Calculated properties

| Crystal | Symmetry | Method | Result |
|---|---|---|---|
| Hf2IrRhCo2Ga2 | P-4m2 | GGA-PBEsol | calculated density 13.18 g/cc; average nearest-neighbor distance 2.646 angstrom; average distance d_avg from Rh to the 8 nearest atoms 2.644 angstrom; average distance d_avg from Ir to the 8 nearest atoms 2.655 angstrom |
| AgLiCs2Cl4 | No. 99 | HSE | calculated density 3.506 g/cc; average nearest-neighbor distance 2.749 angstrom; unit-cell parameter a 5.016 angstrom; unit-cell parameter c 9.835 angstrom; mean nearest-neighbor distance dNN(Cl) 2.528 angstrom |